Calculated properties

trigonal InGaSe<sub>2</sub> in P3m1; an optimally tuned hybrid (PBE-based, with a spin-orbit correction); calculated direct–fundamental bandgap difference (optimally tuned hybrid functional): 0.52 eV
cubic ScNi<sub>2</sub>Al in Fm-3m; r2SCAN+rVV10; formation enthalpy: -0.6 eV atom⁻¹
monoclinic NaY(PO<sub>4</sub>)F in C2/m; r2SCAN+U ΔSCF, scaled to measurement; predicted lowest Ce³⁺ 4f → 5d excitation energy: 4.01 eV
triclinic La<sub>8</sub>Sc<sub>7</sub>AlO<sub>24</sub> in P-1; HSE; calculated band-gap energy: 5.9 eV
tetragonal Cs<sub>2</sub>SrCl<sub>4</sub> in I4/mmm; TDDFT on the F centre (PBE0, in an embedded cluster); mean F-center absorption energy (TDDFT): 2.06 eV; TDDFT transition energy of the lowest F-center sub-band: 1.91 eV; F-band splitting from TDDFT: 0.45 eV
hexagonal Zr<sub>5</sub>CuSn<sub>3</sub> in P6<sub>3</sub>/mcm; r2SCAN+rVV10; magnetic moment per atom: 0.0 Bohr magnetons per atom
SrCaMgWO6 in Pc; HSE; calculated band-gap energy: 4.7 eV
trigonal Nb<sub>3</sub>TeBr<sub>3</sub>Cl<sub>4</sub> in P3m1; r2SCAN+rVV10; volume: 26 Å3/atom
Ta4AlC3 in P63/mmc, (10-10) surface; r²SCAN; E<sub>ad</sub> (intact NH<sub>3</sub>, r2SCAN): -1.11 eV
orthorhombic Rb<sub>2</sub>SrBr<sub>4</sub> in Pbam, (210) surface plane; r2SCAN+rVV10; surface energy σ: 0.3 J m⁻²
monoclinic HgCd<sub>2</sub>Te<sub>3</sub> in Cc, aluminum interstitial; a hydrogen-like model (on r2SCAN+rVV10's band mass) (remark: a hydrogen-like estimate); donor level below the CBM: 0.01 eV
Au4Sb2O5 in Pnna; HSE; calculated E<sub>g</sub> (direct): 2.55 eV; D<sub>calc</sub>: 9.83 g cm⁻³; E<sub>compound</sub> − E<sub>competing</sub> phases: 355 meV atom⁻¹